1. bare WC(0001), ending in W, reaction Hf(NMe2)4 → Hf(NMe2)3* + NMe2* (Hf(NMe2)4 = tetrakis(dimethylamido)hafnium), 0.88 nm² surface unit cell: rev-vdW-DF2//r2SCAN+rVV10 (remark: not checked against measurements) reaction energy to the adsorbed products, relative to the separated reactants -2.92 eV
2. α-quartz silica (P3$_2$21, #154), Si-site P ($\mathrm{P_{Si}}$), spin-1/2 center with charge 0 and roughly C2 symmetry: HSE06 hybrid DFT (remark: this charge is never the stable one) total net spin on oxygen atoms 0.46 electrons, total net spin on phosphorus atoms 0.53 electrons, total net spin on silicon atoms 0.01 electrons
3. acac* + CH$_3$OH* → Hacac* + CH$_3$O* on Co(0001), Hacac: acetylacetone (enol), acac: acetylacetonate: optB88-vdW//rev-vdW-DF2 (remark: the same calculation in rev-vdW-DF2 missed its lab check) reaction barrier referenced to the separately adsorbed reactants 0.32 eV
4. 180° wall with an (010) wall plane in the polar o-phase (Pca2_1) of ZrO$_2$, with the tetragonal pattern reversed and the polar layers shifted by half a cell, at +1% biaxial strain across the polar axis: r2SCAN+rVV10 mean Zr bond length in the bulk-like region of a domain 2.170 Å, mean bond length of Zr at the wall 2.172 Å, d$_{mean}$(Zr) at the domain-wall-motion transition state 2.190 Å
5. reaction Si2H6* → 2 SiH3* on Si-terminated CoSi2(111) precovered with 1.8 PF3 per nm², 1.12 nm² surface supercell: rev-vdW-DF2 (remark: this method missed its lab check on clean surfaces' barriers) barrier height from the adsorbed reactant to the transition state 0.81 eV, E$_a$,rev (from separately adsorbed products) 2.15 eV, TS energy vs. gas-phase reactant 0.38 eV, change in apparent activation energy relative to the clean surface, both measured from the gas phase -0.02 eV
6. a-GaZnO (Ga:Zn = 1:5), O atom (bonded to 4 Zn; 3.01 Å from the defect) at an O vacancy holding two H (charge +2; as one H on metal and a hydroxyl; the missing O was bonded to 4 Zn; nearest metals Zn at 2.1 Å, Zn at 2.2 Å, Zn at 2.3 Å, Zn at 2.8 Å and Zn at 3.7 Å): HSE06 on r2SCAN geometries (remark: such values missed their lab check; a learned potential made the glass) ¹⁷O quadrupolar coupling constant C_Q -2.53 MHz
7. low-density a-InGaZnO$_4$ (ρ = 5.24 g/cm³), Ga atom (bonded to 4 O; 3.91 Å from the defect) at an O vacancy holding two H (charge 0; as two H on metals; the missing O was bonded to 2 In and 1 Ga; nearest metals Ga at 1.8 Å, In at 2.3 Å, In at 2.4 Å, Ga at 3.2 Å and Ga at 3.4 Å): HSE06 on r2SCAN geometries (remark: such values missed their lab check; a learned potential made the glass) ⁷¹Ga quadrupolar coupling constant C_Q 15.2 MHz
8. gas-phase reaction GeH3(NMe2) → GeH2(NMe2) + H: a collision-limit estimate on PBE0-D3(BJ) (remark: not checked against measurements) log10 k$_∞$ (s⁻¹), upper bound, 200 °C -18.1, log10 k$_∞$ (s⁻¹), upper bound, 300 °C -12.0, log10 k$_∞$ (s⁻¹), upper bound, 400 °C -7.7
9. Pt substituting for Mo in free-standing monolayer 2H-MoSe$_2$: r2SCAN+rVV10 (remark: such values missed their lab check) acceptor ionization energy (0/-) 1.14 eV, trap depth E$_c$ − E$_t$ (0/-) 0.43 eV, CTL (0/-1) w.r.t. vacuum -4.44 eV, trap level E$_t$ − E$_v$ (-/2-) 1.99 eV, trap depth E$_c$ − E$_t$ (-/2-) -0.42 eV, CTL (-1/-2) w.r.t. vacuum -3.59 eV
10. clean Rh(111), reaction BuSH → C4H9S* + H* (by C-H scission; BuSH = butanethiol), 0.99 nm² surface unit cell: optB88-vdW//r2SCAN+rVV10 (remark: r2SCAN+rVV10 missed its lab check on barriers; a lower path may exist; its electronic state is in doubt; r2SCAN+rVV10's magnetism here may be an artefact) energy barrier with respect to the adsorbed state 0.72 eV, apparent barrier (transition state vs. separated reactants) -0.90 eV
11. monoclinic ZrO$_2$ of space group P21/c doped with Al (3.12% of cation sites) and Sc (3.12% of cation sites), compensated by vacancies on 1.56% of O sites, zero external stress, random alloy modelled by one Zr$_{30}$AlScO$_{63}$ SQS: r2SCAN meta-GGA (remark: not checked against measurements) ΔE vs. Pca2_1 -48.3 meV per formula unit
12. AlF$_3$ (amorphous), reaction Al* + 3 F* + HNMe2(g) → Al vacancy + AlF2(NMe2)(g) + HF(g) at a top Al atom (originally bonded to 5 F), surface unit cell of 1.39 nm²: RPBE//r2SCAN+rVV10 (remark: r2SCAN+rVV10 missed its lab check on which materials etch; one site of one small amorphous model) energy of the overall reaction per atom removed 3.35 eV
13. gas-phase reaction BiH3 + H2O → BiH2(OH) + H2: ωB97M(2)//PBE0-D3(BJ) (remark: not checked against measurements) heat of reaction at 298 K (ΔH, negative if exothermic) 23.1 kJ/mol
14. a-InGaZnO (In:Ga:Zn = 3:1:2), O atom (bonded to 1 In, 1 Ga and 2 Zn at 1.90 to 2.32 Å), pristine, quenched model 3: r2SCAN meta-GGA (remark: such values missed their lab check; a learned potential made the glass) ¹⁷O quadrupolar coupling constant C_Q -2.25 MHz, EFG asymmetry parameter η 0.45
15. the reaction W(OH)* → WO* + H* on W(110): rev-vdW-DF2 (remark: this method puts whole depositions too far uphill) reaction energy E$_{rxn}$, non-interacting separate adsorbates -0.62 eV
16. gaseous GaH3(NCMe), name: (acetonitrile)trihydridogallium: binary-encounter-Bethe (BEB) theory on Hartree-Fock orbitals with an ωB97M-V threshold (remark: not checked against measurements) rate coefficient for ionization by electron impact (Maxwell–Boltzmann distribution, k_BT_e = 2 eV) 3.6e-16 m³/s, rate coefficient for ionization by electron impact (Maxwell–Boltzmann distribution, k_BT_e = 3 eV) 2.6e-15 m³/s, rate coefficient for ionization by electron impact (Maxwell–Boltzmann distribution, k_BT_e = 5 eV) 1.5e-14 m³/s, rate coefficient for ionization by electron impact (Maxwell–Boltzmann distribution, k_BT_e = 10 eV) 7.4e-14 m³/s
17. the aqueous equilibrium [Al(C2H3O2)2(H2O)4]⁺ + C2H3O2⁻ ⇌ [Al(C2H3O2)3(H2O)3] + H2O, ligand, in any protonation state: acetate: ωB97M-V/C-PCM//B3LYP-D4 with no outer waters (remark: the same calculation in ωB97M-V/SMD missed its lab check) common logarithm of the equilibrium binding constant at 25 °C 14.6
18. N occupying the oxygen site in amorphous 1:2:1 In-Ga-Zn oxide, at the oxygen site whose three bonds to gallium measured 1.88, 1.93 and 1.98 Å before defect formation: r2SCAN meta-GGA (remark: a learned potential made the glass; not checked against measurements, and a related check on crystals missed; a single hole may be bound too weakly; one site in one model; includes a lasting rearrangement of the glass) effective Hubbard correlation energy U of the defect -0.39 eV
19. TiN (Fm-3m), Au on N's site: r2SCAN meta-GGA net Bader charge of gold -1.00 e, μ(Au) 0.0 μ_B, defect relaxation volume 17.3 Å^3, minimum Au-Ti distance 2.40 Å, minimum Au-N distance 3.01 Å
20. Cu2O(100) with 5.6 bridging OH per nm² (a model of copper's native oxide), reaction O-H* + Hf(NMe2)4 → O-Hf(NMe2)3* + HNMe2 (Hf(NMe2)4 = tetrakis(dimethylamido)hafnium) at a full inhibitor layer of bis(dimethylamino)dimethylsilane (bound by SiMe2(NMe2)2 + H* → SiC4H12N* + C2H7N; 1.4 per nm²), less one molecule per cell,, 1.43 nm² cell, gas at 10 Pa: transition-state theory on optB88-vdW//r2SCAN+rVV10 (remark: not checked against measurements; an unconfirmed saddle; the separated products may be too high; with estimated vibrations) log10 of the net turnover frequency in s⁻¹ at 150 °C, neglecting competing reactions 4.1, log10 of the net turnover frequency in s⁻¹ at 250 °C, neglecting competing reactions 4.1, log10 of the net turnover frequency in s⁻¹ at 350 °C, neglecting competing reactions 4.0
21. pair of neutral Mg and Hf atoms in vacuum, energies in the center-of-mass system, classical scattering by the repulsive branch of the lowest state identified: scalar-relativistic LDA (remark: not checked against measurements) MTCS at 100 eV 3.78 Å², MTCS at 300 eV 2.19 Å², MTCS at 1000 eV 1.12 Å², MTCS at 3000 eV 0.565 Å²
22. a-InGaZnO (In:Ga:Zn = 1:4:1), Ga atom (neighbours O at 1.87, 1.88, 2.03 and 2.08 Å; H at 1.56 Å; nearest metal Ga at 2.90 Å; 1.56 Å from the defect) at an O vacancy holding one H (charge -1; as H on metal; the missing O was bonded to 3 Ga; nearest metals Ga at 1.5 Å, Ga at 1.6 Å, Ga at 2.1 Å, Ga at 2.7 Å and Ga at 3.4 Å): LAK ΔSCF on r2SCAN geometries (remark: not checked against measurements; a learned potential made the glass; metals trap two of the electrons, and in HSE06 such forms are almost never as stable as charge +1; without the cell's charged background, about 0.2 eV higher per unit of positive charge) Ga 2p chemical shift in binding energy, referenced to the average of all Ga sites in the defect-free film -0.46 eV
23. polar orthorhombic (Pca21) HfO2, (011) film at +1% biaxial strain, uniform polarization reversal with oxygen crossing the cation planes, through Pbcm: HSE06 on r2SCAN+rVV10 geometries (remark: not checked against measurements) ΔE$_{sw}$ (switching barrier) 201.9 meV per formula unit
24. diamond cubic silicon, complex of As at a substitutional site and N at a substitutional site ($\mathrm{As_{Si}}$–$\mathrm{N_{Si}}$), charge state 0: r2SCAN meta-GGA (remark: such values missed their lab check; one k-point can split like atoms by about 0.3 eV; the frozen core may make Si's shifts 10 to 20% too large) initial-state Si 2p core-level binding-energy shift relative to the perfect crystal, averaged over 3 atoms 2.5 Å from the defect center 0.84 eV, initial-state Si 2p core-level binding-energy shift relative to the perfect crystal, averaged over 3 atoms 3.3 Å from the defect center 0.21 eV, initial-state Si 2p core-level binding-energy shift relative to the perfect crystal, averaged over 5 atoms 3.7 Å from the defect center 0.14 eV, initial-state Si 2p core-level binding-energy shift relative to the perfect crystal, averaged over 3 atoms 4.5 Å from the defect center -0.14 eV